DFT results

rhombohedral Bi2Te3, ultrathin sheet, 2 layers
functional: SevenNet-0+D3(BJ) (machine-learned potential)
cleavage energy Ecl: 0.42 J/m2

YAgAl4Ge2(10-10) surface (#166), 3.6 Å film
functional: PBEsol
work function φ: 4.30 eV

NaLuO2(10-10) surface (#166), 9.5 Å film
functional: r²SCAN+D3(BJ)
CBM depth below vacuum: 2.22 eV

RuNi3Si8 (#69)
functional: revTPSS
DOS near EF (about ±0.4 eV): 0.225 states/eV per atom

Ba2BiNbO6(010) surface (#12), 12.0 Å film
functional: r²SCAN+rVV10
surface energy per unit area: 0.74 J/m2

Zr5Ru(110) surface (#123), 4.6 Å film
functional: PBEsol
surface energy per unit area: 1.62 J/m2

KB3S5 (#1)
functional: WC
calculated largest Eg near the Fermi energy: 2.463 eV
calculated electronic gap between occupied and empty levels: 2.463 eV

RuRh3Co2Al6 (P4/mmm), neutral Ru vacancy, 48-atom cell, from the pure elements
functional: PET-OMat-S (machine-learned potential)
ΔEf: 1.44 eV

Cu2GeS3 (#44), Pt dopant on a Ge site, 1 in 5
functional: r2SCAN
DOS near EF (about ±0.4 eV): 0.250 states/eV per atom

Cd3Zn5Te8 (#1), Cl dopant on a Te site (site 7 of 8), 1 in 16
functional: PBEsol
substitution energy E_sub: 0.37 eV

RhSn4 (#12)
functional: PBEsol
DOS near EF (about ±0.4 eV): 0.405 states/eV per atom

LaHfNbN3(100) surface (#11), 16.7 Å film
functional: vdW-DF-C09
DOS near EF (about ±0.2 eV): 0.379 states/eV per atom

MnCu2In (#225), Mg dopant on a Mn site, 1 in 8
functional: r²SCAN+rVV10
remark: doubtful
total magnetization of the cell: 28.26 μB

Sc8As4S3 (#12), In dopant on a Sc site (next to 3 As and 2 S), 6.25% In
functional: PBEsol
DOS near EF (about ±0.4 eV): 0.407 states/eV per atom

K2SnBr4 (C2/m)
functional: r2SCAN
hole eff. mass (directional harmonic avg.): 1.014 m₀

MgAg2SiTe4(100) surface (#121), 12.6 Å film
functional: PBEsol
CBM depth below vacuum: 4.73 eV

SrIn2O4 (#227), H dopant on an O site, 1 in 16
functional: r²SCAN+D3(BJ)-ATM
substitution energy E_sub: 4.92 eV

Pt4Ag2Se5S (Cm)
functional: r2SCAN
calculated density: 9.590 g/cm^3
⟨dNN⟩: 2.480 Å
a-axis lattice constant: 12.68 Å
unit cell dimension b: 7.399 Å
lattice parameter c: 5.252 Å
conventional unit cell angle β: 91.18 °

NiCuZnAl(110) surface (#216), 4.1 Å film
functional: LDA
DOS near EF (about ±0.2 eV): 0.575 states/eV per atom

PtPdCu2 (Fm-3m), (110) surface, 4.2 Å film
functional: MGGAC
work function φ: 5.22 eV

ZrMoN2 (#62), B dopant on a N site (next to 3 Mo and 3 Zr), 1 in 16
functional: HSE06
substitution energy E_sub: 1.10 eV

Cu3Sc2InO6 (C2/m)
functional: MACE-MPA-0 (machine-learned potential)
Hill shear modulus: 36.63 GPa
isotropic Young's modulus in the Voigt–Reuss–Hill (VRH) scheme: 100.2 GPa
max. Γ phonon freq. (computed cell): 633.8 cm-1
mixing enthalpy with respect to R-3m CuInO2 and R-3m CuScO2: 25.03 meV/atom
Poisson's ratio (Hill): 0.367
longitudinal wave velocity of the polycrystalline aggregate: 5.911 km/s

Hf2Ta2NbC5(001) surface (#139), 11.2 Å film
functional: r2SCAN
⟨dNN⟩: 2.160 Å
geometric slab thickness excluding atomic radii: 9.154 Å
separation of the closest pair of atoms: 2.044 Å

LaYNi2Ge4 (Amm2), (110) surface, 7.4 Å film
functional: r2SCAN
DOS near EF (about ±0.2 eV): 0.549 states/eV per atom